Crystal; Space group; Functional; vib. free energy (50 K) [meV atom⁻¹]; vib. free energy (100 K) [meV atom⁻¹]; vib. free energy (200 K) [meV atom⁻¹]; vib. free energy (298 K) [meV atom⁻¹]; vib. free energy (600 K) [meV atom⁻¹]; vib. free energy (1000 K) [meV atom⁻¹]
Rb2S3; Cmc2_1; r2SCAN+rVV10; 28; 21; -4; -41; -195; -458